Simulation summary

r2SCAN gives polar orthorhombic (space group No. 29) HfO2 with La on 6.25% of cation sites, compensating V_O on 1.56% and uncompensated V_O on 3.12% of O sites (0 GPa, one Hf30La2O61 quasirandom supercell, spatially uniform +P to −P switching, cross-plane oxygen motion through Pbcm) (remark: not checked against measurements; an electronic state is unsure) a ΔE between final and initial polarization states, E_final − E_initial, with dopants kept on their original sites of 7.7 meV per formula unit and a Psp (half the switching charge along c) of 71.8 μC/cm².
PBEsol on r2SCAN geometries predicts that substitutional yttrium on an copper site in a-Cu50Ta50 (mean across local environments, one per site) (remark: not checked against measurements; a learned potential made the glass; only 2 sites gave a value) has a substitution energy relative to bulk Y and bulk Cu of 1.43 eV.